Formula & Symmetry & System & Functional & Remark & dE_f/dε for biaxial strain in the (001) plane, tension positive, q = 0 [meV/%] & Strain derivative of the defect formation energy under uniaxial tension along [100], charge state 0 [meV/%] \\
\hline
monoclinic HfO2 & P2_1/c & Sn–Nb complex (Sn(Hf)–Nb(Hf)), ground-state structure at each charge state q & DFT (r2SCAN) & the supercell may bias an open shell's anisotropy; not checked against measurements & 54 & 5 \\